Calculated properties

Eliashberg theory (on r²SCAN's linear response, with PBEsol's spin-orbit correction) run on La2Cu2Hg (space group No. 65) finished: coherence length without defects in r2SCAN, with any correction for spin-orbit coupling = 97 nm, product of λ and the phonons' mean square energy = 64.5 meV², logarithmic mean energy of the phonons that couple in r2SCAN, with any correction for spin-orbit coupling = 7.0 meV
Eliashberg theory (on r²SCAN's linear response, with PBEsol's spin-orbit correction) run on LiSn4Se5 (space group No. 87) finished: coherence length without defects in r2SCAN, with any correction for spin-orbit coupling = 74 nm, product of λ and the phonons' mean square energy in r2SCAN, with any correction for spin-orbit coupling = 102 meV², logarithmic mean energy of the phonons that couple = 8.9 meV
Eliashberg theory (on r²SCAN's linear response, with PBEsol's spin-orbit correction) run on HfTaC2 (space group No. 166) finished: coherence length without defects in r2SCAN, with any correction for spin-orbit coupling = 178 nm, product of λ and the phonons' mean square energy in r2SCAN, with any correction for spin-orbit coupling = 1235 meV², logarithmic mean energy of the phonons that couple = 27.8 meV